Computed values

compound; symmetry; theory; result
Ni4ZnB; Immm, no. 71; r2SCAN; "mean net atomic charge of Ni from Bader analysis -0.03 e; mean net atomic charge of Zn from Bader analysis 0.27 e; mean net atomic charge of B from Bader analysis -0.14 e"
Bi5Nb2O12; C2/m, no. 12; r2SCAN; "mean net atomic charge of Bi from Bader analysis 1.99 e; mean net atomic charge of Nb from Bader analysis 2.62 e; mean net atomic charge of O from Bader analysis -1.26 e"